DFT results

Task: estimate the PBEsol ΔSCF on r²SCAN+rVV10 geometries result for a surface O atom (bonded to H and Si, and to Hf of the adsorbate; level with the adsorbate-free surface's top heavy atom) beside the adsorbed product of the step O-Hf(NEtMe)3* + MeOH → O-Hf(NEtMe)2(OMe)* + HNEtMe (earlier: Hf(NEtMe)4 binds at O-H and loses NEtMe as HNEtMe) on (101)-oriented α-cristobalite SiO2 with a single-silanol surface concentration of 4.9 × 10¹⁴ cm⁻² (surface coverage 0.61 nm⁻²) (remark: its lab check passed, but had no case like this; the product may have lower forms).
Answer: core-level O 1s binding energy (from the vacuum level of the adsorbate-free surface, calibrated to one measured line) 538.76 eV and core-level O 1s binding-energy shift (relative to the substrate's own line) 0.81 eV